First-principles data

1. ScCa2TaO6 (P4/mmm): DFT (PBEsol) volume 12.8 Å^3/atom
2. Ta5C4N (R-3m): OFR2 volume 11.0 Å^3/atom
3. rhombohedral Gd₆UO₁₂: DFT (r2SCAN) volume 14.7 Å^3/atom
4. CuCd2GaS4 (I-42m), -1.5% uniaxial strain along [001]: DFT (r2SCAN) calculated lowest direct bandgap 0.998 eV
5. MnBiO₃ (#221): AM05 volume 11.4 Å^3/atom
6. C₆H₉N₅Pd (#2): HSE06+D3(BJ) calculated energy gap 4.79 eV
7. AgCuZnSnTe₄ (#40): DFT (r2SCAN) ΔEf -0.24 eV atom⁻¹
8. Fe5Ga (P4/mmm): DFT (PBEsol) (remark: doubtful) volume 11.2 Å^3/atom
9. HfRuGe (#62), +1% biaxial strain in the (100) plane, other dimensions held: SOGGA density of electronic states g(E) within roughly 0.4 eV on either side of the Fermi level 0.434 states/eV per atom
10. PtCu₆In (#187): hybrid DFT (HSE06) (remark: doubtful: it includes the strain energy of another functional's geometry) ΔEf -0.11 eV atom⁻¹
11. Ti₂MoNi (#225): BEEF-vdW ΔEf -0.28 eV atom⁻¹
12. MnPd₃Ag₄ (#71): MACE-MPA-0 (machine-learned potential) (remark: without LO-TO splitting) maximum zone-center phonon frequency (no LO-TO splitting) 186 1/cm